Q: What does r2SCAN+rVV10 give for the point defect Pb_Ga in AgZn2GaSe4 [Pm, No. 6] (1 in every 4 substituted) (remark: doubtful: it includes the strain energy of another functional's geometry)?
A: The substitution energy is 0.95 eV.

Task: estimate the DFT (LDA) result for Ge substituting for Ga (site 2 of 3) in Ga6AlSb7 [Imm2] (1 in 12) (remark: doubtful: it includes the strain energy of another functional's geometry).
Answer: substitution energy 1.02 eV